Simulation summary

Within r²SCAN, the Co-C pair (Co on Cu's site and interstitial C) in Cu (Fm-3m) (108-site supercell, 1.77 Å apart, sharing 4 host neighbours, C beside 5 Cu) (remark: the functionals find different magnetic states; a lower filling of the d orbitals may be missing) is found to have a local magnetic moment on Co of 1.16 Bohr magnetons and a local magnetic moment on C of 0.02 Bohr magnetons.